When BaSrCa<sub>2</sub>Te<sub>4</sub> (#10) is calculated with r2SCAN+rVV10 shifted to the HSE06 gap, the calculated absorption edge offset above E<sub>g</sub> is 0.80 eV, the threshold energy for direct absorption of 10 per micrometer is 3.18 eV, the direct contribution to the absorption coefficient at 589 nm is 0.00 per μm and the photovoltaic efficiency limit of a 0.5 μm film from direct optical transitions is 4.2 %.
When Gd4O4Se3 (Amm2) is calculated with r2SCAN shifted to the HSE06 gap, the calculated absorption edge offset above E<sub>g</sub> is 0.27 eV, the threshold energy for direct absorption of 10 per micrometer is 2.42 eV, the direct contribution to the absorption coefficient at 589 nm is 0.00 per μm and the photovoltaic efficiency limit of a 0.5 μm film from direct optical transitions is 14.0 %.
When LiInSe<sub>2</sub> (lithium selenoindate) (#33) is calculated with r2SCAN+rVV10 shifted to the HSE06 gap, the calculated absorption edge offset above E<sub>g</sub> is 0.04 eV, the threshold energy for direct absorption of 10 per micrometer is 3.42 eV, the direct contribution to the absorption coefficient at 589 nm is 0.00 per μm and the photovoltaic efficiency limit of a 0.5 μm film from direct optical transitions is 8.8 %.
We ran r2SCAN shifted to the HSE06 gap+SOC on CsRb<sub>3</sub>Au<sub>4</sub> (#166) and found that its calculated absorption edge offset above E<sub>g</sub> is 0.96 eV, its threshold energy for direct absorption of 10 per micrometer is 2.07 eV, its direct contribution to the absorption coefficient at 589 nm is 11 per μm and its photovoltaic efficiency limit of a 0.5 μm film from direct optical transitions is 6.1 %.
We ran r2SCAN+rVV10 shifted to the HSE06 gap on LiTl<sub>2</sub>GaI<sub>4</sub> (#10) and found that its calculated absorption edge offset above E<sub>g</sub> is 0.34 eV, its threshold energy for direct absorption of 10 per micrometer is 3.09 eV, its direct contribution to the absorption coefficient at 589 nm is 0.31 per μm and its photovoltaic efficiency limit of a 0.5 μm film from direct optical transitions is 15.2 %.
We ran r2SCAN shifted to the HSE06 gap on ZnO (zinc monoxide) (#61) and found that its calculated absorption edge offset above E<sub>g</sub> is 0.03 eV, its threshold energy for direct absorption of 10 per micrometer is 3.28 eV, its direct contribution to the absorption coefficient at 589 nm is 0.00 per μm and its photovoltaic efficiency limit of a 0.5 μm film from direct optical transitions is 10.6 %.
We ran r2SCAN shifted to the HSE06 gap on Mg<sub>3</sub>NpN<sub>4</sub> (#139) and found that its calculated absorption edge offset above E<sub>g</sub> is 0.63 eV, its threshold energy for direct absorption of 10 per micrometer is 3.22 eV, its direct contribution to the absorption coefficient at 589 nm is 0.00 per μm and its photovoltaic efficiency limit of a 0.5 μm film from direct optical transitions is 4.2 %.
We ran r2SCAN+rVV10 shifted to the HSE06 gap on Tl<sub>2</sub>AgBrCl<sub>3</sub> (#38) and found that its calculated absorption edge offset above E<sub>g</sub> is 0.22 eV, its threshold energy for direct absorption of 10 per micrometer is 1.19 eV, its direct contribution to the absorption coefficient at 589 nm is 1.1 per μm and its photovoltaic efficiency limit of a 0.5 μm film from direct optical transitions is 22.8 %.
When RbTiVBr<sub>6</sub> (#15) is calculated with r2SCAN+U+rVV10 shifted to the HSE06 gap, the calculated absorption edge offset above E<sub>g</sub> is 0.01 eV, the threshold energy for direct absorption of 10 per micrometer is 4.09 eV, the direct contribution to the absorption coefficient at 589 nm is 0.00 per μm and the photovoltaic efficiency limit of a 0.5 μm film from direct optical transitions is 10.1 %.
When Na<sub>3</sub>Sn<sub>2</sub>TaSe<sub>6</sub> (#12) is calculated with r2SCAN+rVV10 shifted to the HSE06 gap, the calculated absorption edge offset above E<sub>g</sub> is 0.13 eV, the threshold energy for direct absorption of 10 per micrometer is 0.84 eV and the photovoltaic efficiency limit of a 0.5 μm film from direct optical transitions is 17.8 %.
When Cs<sub>2</sub>TiSe<sub>3</sub> (#12) is calculated with r2SCAN+rVV10 shifted to the HSE06 gap, the calculated absorption edge offset above E<sub>g</sub> is 0.41 eV, the threshold energy for direct absorption of 10 per micrometer is 3.13 eV, the direct contribution to the absorption coefficient at 589 nm is 0.064 per μm and the photovoltaic efficiency limit of a 0.5 μm film from direct optical transitions is 13.7 %.
When CaTi<sub>4</sub>O<sub>8</sub> (#12) is calculated with r2SCAN+U shifted to the HSE06 gap, the calculated absorption edge offset above E<sub>g</sub> is 0.38 eV, the threshold energy for direct absorption of 10 per micrometer is 1.76 eV, the direct contribution to the absorption coefficient at 589 nm is 13 per μm and the photovoltaic efficiency limit of a 0.5 μm film from direct optical transitions is 20.7 %.
When NaBaAgGeS<sub>4</sub> (#82) is calculated with r2SCAN shifted to the HSE06 gap, the calculated absorption edge offset above E<sub>g</sub> is 0.62 eV, the threshold energy for direct absorption of 10 per micrometer is 3.64 eV, the direct contribution to the absorption coefficient at 589 nm is 0.00 per μm and the photovoltaic efficiency limit of a 0.5 μm film from direct optical transitions is 2.6 %.
When KTiI<sub>3</sub> (#1) is calculated with r2SCAN+U+rVV10 shifted to the HSE06 gap, the calculated absorption edge offset above E<sub>g</sub> is 1.27 eV, the threshold energy for direct absorption of 10 per micrometer is 4.19 eV, the direct contribution to the absorption coefficient at 589 nm is 0.00 per μm and the photovoltaic efficiency limit of a 0.5 μm film from direct optical transitions is 2.9 %.
When KLuGeS<sub>3</sub> (#11) is calculated with r2SCAN+rVV10 shifted to the HSE06 gap, the calculated absorption edge offset above E<sub>g</sub> is 0.13 eV, the threshold energy for direct absorption of 10 per micrometer is 2.61 eV, the direct contribution to the absorption coefficient at 589 nm is 4.5 per μm and the photovoltaic efficiency limit of a 0.5 μm film from direct optical transitions is 22.6 %.
When CaBi<sub>2</sub>O<sub>4</sub> (#74) is calculated with r2SCAN shifted to the HSE06 gap, the calculated absorption edge offset above E<sub>g</sub> is 0.40 eV, the threshold energy for direct absorption of 10 per micrometer is 3.13 eV, the direct contribution to the absorption coefficient at 589 nm is 0.00 per μm and the photovoltaic efficiency limit of a 0.5 μm film from direct optical transitions is 6.6 %.